* smithsonite (ZnCO3): PBE magnetic moment 0.00 μB per atom